- 4H-SiC, Ag-for-Si substitution (Ag_Si), 4H polytype, charge +1, spin 1, on the hexagonal site of Si, about C1 symmetry, nucleus: Si with 4 C at 1.85 to 1.89 Å, 1.85 Å from the atom with the most spin: PBEsol on HSE06 geometries net spin on the atom (in its Voronoi cell) 0.015 electrons
- monoclinic HfO2 in P21/c, La on Hf's site next to Zr on Hf's site, charge 0, spin 1/2, about C1 symmetry, nucleus: La with 7 O at 2.24 to 2.44 Å, part of the defect, 2.36 Å from the atom with the most spin: HSE06 net spin on the atom (in its Voronoi cell) 0.024 electrons, net s spin on the atom (in its PAW sphere) 0.003 electrons, net p spin on the atom (in its PAW sphere) 0.016 electrons, net d spin on the atom (in its PAW sphere) 0.003 electrons, net f spin on the atom (in its PAW sphere) 0.003 electrons
- HfZrO4 in Pc, N on O's site next to Si on Hf's site, polar orthorhombic phase, Hf and Zr in alternate (001) planes, charge 0, spin 1/2, on the O site with 2 Hf and 1 Zr at a mean 2.11 Å, about C1 symmetry, nucleus: Si with 4 O at 1.68 to 1.98 Å and 1 N at 1.83 Å, part of the defect, 1.83 Å from the atom with the most spin: PBEsol on HSE06 geometries (remark: this charge is never the stable one) net spin on the atom (in its Voronoi cell) -0.010 electrons
- hexagonal La₂O₃ in P3̄m1, Al-for-La substitution neighboring a Sr-for-La substitution (Al_La–Sr_La), charge 0, spin 1/2, about C1 symmetry, nucleus: La with 7 O at 2.36 to 2.78 Å, 2.71 Å from the atom with the most spin: r2SCAN on HSE06 geometries (remark: a lower, rearranged state exists) net spin on the atom (in its Voronoi cell) -0.005 electrons
- GaAs, Ag-for-Ga substitution (Ag_Ga), charge -1, spin 1/2, about C1 symmetry, nucleus: As with 3 Ga at 2.42 to 2.44 Å and 1 Ag at 2.55 Å, with the most spin: DD-PBE0 on HSE06 geometries (remark: sensitive to the k-mesh) net spin on the atom (in its Voronoi cell) 0.241 electrons
- α-Al2O3 in R-3c, Hf on Al's site next to Mg on Al's site, charge +1, spin 1/2, about C1 symmetry, nucleus: Hf with 6 O at 1.97 to 2.14 Å, part of the defect, 4.34 Å from the atom with the most spin: DD-PBE0 on HSE06 geometries net spin on the atom (in its Voronoi cell) 0.000 electrons
- Si, Ga at a substitutional site neighboring Co in an interstitial position (Ga_Si–Coᵢ), charge 0, spin 1, about C3v symmetry, nucleus: Si with 4 Si at 2.35 to 2.36 Å, 4.55 Å from the atom with the most spin, mean of 3 alike: DD-PBE0 on HSE06 geometries net spin on the atom (in its Voronoi cell) 0.008 electrons
- cubic Y2O3 in Ia-3, Al on Y's site next to Hf on Y's site, charge 0, spin 1/2, on the Y site with 6 O at a mean 2.28 Å and the Y site with 6 O at a mean 2.28 Å, about C1 symmetry, nucleus: Y with 6 O at 2.24 to 2.52 Å, with the most spin: PBEsol on HSE06 geometries net spin on the atom (in its Voronoi cell) 0.193 electrons
- GaP, Sb-for-Ga substitution (Sb_Ga), charge -1, spin 1/2, about C3v symmetry, nucleus: P with 4 Ga at 2.36 to 2.37 Å, 6.65 Å from the atom with the most spin, mean of 3 alike: HSE06 net spin on the atom (in its Voronoi cell) 0.010 electrons, net s spin on the atom (in its PAW sphere) 0.001 electrons, net p spin on the atom (in its PAW sphere) 0.003 electrons, net d spin on the atom (in its PAW sphere) 0.001 electrons
- HfSiO₄ in I4₁/amd, Co-for-Hf substitution (Co_Hf), charge -1, spin 2, about C2v symmetry, nucleus: Hf with 8 O at 2.10 to 2.28 Å, 3.49 Å from the atom with the most spin, mean of 2 alike: HSE06 net spin on the atom (in its Voronoi cell) 0.002 electrons, net d spin on the atom (in its PAW sphere) 0.002 electrons
- zinc-blende Si₀.₅Ge₀.₅, Ag-for-Si substitution (Ag_Si), an ordered alloy, charge -2, spin 1/2, about C1 symmetry, nucleus: Si with 4 Ge at 2.39 to 2.41 Å, 6.06 Å from the atom with the most spin: HSE06 net spin on the atom (in its Voronoi cell) 0.028 electrons, net s spin on the atom (in its PAW sphere) 0.002 electrons, net p spin on the atom (in its PAW sphere) 0.009 electrons, net d spin on the atom (in its PAW sphere) 0.001 electrons